Simulation summary

1. Na2YAgI6 (space group R3): MACE-MPA-0 (machine-learned potential) K0 9 GPa
2. Ag2K3CsSb2 (space group Pm): Hartree-Fock K0 13 GPa
3. CsBa2O6At (space group R-3): PBEsol K0 44 GPa
4. In2GaN3 (space group Pm): GFN1-xTB (tight binding) K0 84 GPa